We ran DFT-r2SCAN on MnPtSe4 [P2/m] (remark: doubtful: it includes the strain energy of another functional's geometry) and found that its heat of formation is -0.54 eV per atom. When ordered Sn₀.₅Si₁.₅GeC [#42] is calculated with DFT-r2SCAN, the heat of formation is 0.35 eV per atom. We ran BLYP on ordered Zr₃Al₀.₅Ga₀.₅Se [#38] (remark: doubtful: it includes the strain energy of another functional's geometry) and found that its heat of formation is -0.63 eV per atom. We ran rev-vdW-DF2 on TaPdTe5 [Cmcm] and found that its heat of formation is -0.31 eV per atom.